First-principles data

HSE06 (relaxed in HSE06) predicts that F_O in a-InGaZnO$_{4}$ (host O site with Ga/Zn/In/In neighbours originally at 1.85/2.05/2.16/2.55 Å) (remark: a learned potential made the glass; not checked against measurements; one site in one model) has a transition level (+/−) below E$_{c}$ of -0.65 eV.
optB88-vdW//r²SCAN+rVV10 predicts that the reaction C7H18NO2Si* + H* → C3H9N + C4H10O2Si* at a full inhibitor layer of (3-aminopropyl)triethoxysilane (bound by APTES + H* → SiC7H18NO2* + C2H6O; 1.4 per nm²) on amorphous SiO$_{2}$ surface with an OH density of 4.1 nm⁻² (surface cell area 1.45 nm²) (remark: r2SCAN+rVV10 missed its lab check on layers' densities and losses; one patch of a glass that a learned potential made; the slab has a lower form) has a ΔE$_{r}$ (products adsorbed on the surface) of 0.67 eV, a reaction energy including product desorption of 1.38 eV and a by-product desorption energy of 0.71 eV.